Simulation summary

compound; system; method; remark; result
free pair of neutral sodium and germanium atoms; lowest electronic state found, relative to the separate atoms; scalar-relativistic PBE0; not checked against measurements; "energy relative to the separated atoms at R = 0.45 Å 958.2 eV; energy relative to the separated atoms at R = 0.5 Å 706.3 eV; energy relative to the separated atoms at R = 0.6 Å 413.5 eV; energy relative to the separated atoms at R = 0.7 Å 251.8 eV; energy relative to the separated atoms at R = 0.8 Å 150.5 eV; energy relative to the separated atoms at R = 0.9 Å 90.93 eV"
free pair of neutral silver and iodine atoms; lowest electronic state found, relative to the separate atoms; scalar-relativistic PBE0; not checked against measurements; "energy relative to the separated atoms at R = 1.4 Å 46.03 eV; energy relative to the separated atoms at R = 1.5 Å 29.20 eV; energy relative to the separated atoms at R = 1.6 Å 18.18 eV; energy relative to the separated atoms at R = 1.8 Å 6.014 eV; energy relative to the separated atoms at R = 2 Å 0.621 eV; energy relative to the separated atoms at R = 2.2 Å -1.666 eV"
isolated neutral Br–Br atom pair; lowest electronic state found, relative to the separate atoms; scalar-relativistic Hartree-Fock; not checked against measurements; "energy relative to the separated atoms at R = 1.3 Å 46.25 eV; energy relative to the separated atoms at R = 1.4 Å 29.90 eV; energy relative to the separated atoms at R = 1.5 Å 18.88 eV; energy relative to the separated atoms at R = 1.6 Å 11.53 eV; energy relative to the separated atoms at R = 1.8 Å 3.524 eV; energy relative to the separated atoms at R = 2 Å 0.341 eV"
free pair of neutral nitrogen and silicon atoms; lowest electronic state found, relative to the separate atoms; scalar-relativistic ωB97M-V; not checked against measurements; "energy relative to the separated atoms at R = 0.9 Å 37.70 eV; energy relative to the separated atoms at R = 1 Å 19.86 eV; energy relative to the separated atoms at R = 1.1 Å 8.637 eV; energy relative to the separated atoms at R = 1.2 Å 1.918 eV; energy relative to the separated atoms at R = 1.3 Å -1.864 eV; energy relative to the separated atoms at R = 1.4 Å -3.782 eV"
an isolated pair of neutral C and V atoms; lowest electronic state found, relative to the separate atoms; scalar-relativistic MP2; not checked against measurements; "energy relative to the separated atoms at R = 0.35 Å 856.1 eV; energy relative to the separated atoms at R = 0.4 Å 616.4 eV; energy relative to the separated atoms at R = 0.45 Å 456.8 eV; energy relative to the separated atoms at R = 0.5 Å 342.1 eV; energy relative to the separated atoms at R = 0.6 Å 188.4 eV; energy relative to the separated atoms at R = 0.7 Å 102.4 eV"
an isolated pair of neutral Si and Ta atoms; lowest electronic state found, relative to the separate atoms; scalar-relativistic ωB97M-V; not checked against measurements; "energy relative to the separated atoms at R = 0.6 Å 792.5 eV; energy relative to the separated atoms at R = 0.7 Å 465.6 eV; energy relative to the separated atoms at R = 0.8 Å 290.5 eV"
free pair of neutral hydrogen and yttrium atoms; lowest electronic state found, relative to the separate atoms; scalar-relativistic ωB97M-V; not checked against measurements; "energy relative to the separated atoms at R = 0.25 Å 516.3 eV; energy relative to the separated atoms at R = 0.3 Å 355.8 eV; energy relative to the separated atoms at R = 0.35 Å 257.9 eV; energy relative to the separated atoms at R = 0.4 Å 192.3 eV; energy relative to the separated atoms at R = 0.45 Å 145.2 eV; energy relative to the separated atoms at R = 0.5 Å 110.4 eV"
free pair of neutral antimony and hafnium atoms; lowest electronic state found, relative to the separate atoms; scalar-relativistic LDA; "not checked against measurements; lacks spin-orbit coupling, which matters here"; "energy relative to the separated atoms at R = 1.1 Å 179.7 eV; energy relative to the separated atoms at R = 1.2 Å 117.6 eV; energy relative to the separated atoms at R = 1.3 Å 77.17 eV; energy relative to the separated atoms at R = 1.4 Å 50.64 eV; energy relative to the separated atoms at R = 1.5 Å 32.87 eV; energy relative to the separated atoms at R = 1.6 Å 21.06 eV"
an isolated pair of neutral Mg and Br atoms; lowest electronic state found, relative to the separate atoms; scalar-relativistic PBE0; not checked against measurements; "energy relative to the separated atoms at R = 0.5 Å 867.3 eV; energy relative to the separated atoms at R = 0.7 Å 295.7 eV; energy relative to the separated atoms at R = 0.8 Å 178.9 eV; energy relative to the separated atoms at R = 0.9 Å 113.9 eV; energy relative to the separated atoms at R = 1 Å 75.85 eV; energy relative to the separated atoms at R = 1.1 Å 52.01 eV"
free pair of neutral helium and thallium atoms; lowest electronic state found, relative to the separate atoms; scalar-relativistic MP2; not checked against measurements; "energy relative to the separated atoms at R = 0.35 Å 749.8 eV; energy relative to the separated atoms at R = 0.4 Å 531.4 eV; energy relative to the separated atoms at R = 0.45 Å 384.4 eV; energy relative to the separated atoms at R = 0.5 Å 283.7 eV"
free pair of neutral fluorine and cadmium atoms; lowest electronic state found, relative to the separate atoms; scalar-relativistic Hartree-Fock; not checked against measurements; "energy relative to the separated atoms at R = 1.1 Å 43.75 eV; energy relative to the separated atoms at R = 1.2 Å 26.58 eV; energy relative to the separated atoms at R = 1.3 Å 15.39 eV; energy relative to the separated atoms at R = 1.4 Å 8.257 eV; energy relative to the separated atoms at R = 1.5 Å 3.824 eV; energy relative to the separated atoms at R = 1.6 Å 1.159 eV"
an isolated pair of neutral Si and Re atoms; lowest electronic state found, relative to the separate atoms; scalar-relativistic ωB97M-V; not checked against measurements; "energy relative to the separated atoms at R = 0.6 Å 816.5 eV; energy relative to the separated atoms at R = 0.7 Å 481.8 eV; energy relative to the separated atoms at R = 0.8 Å 298.1 eV"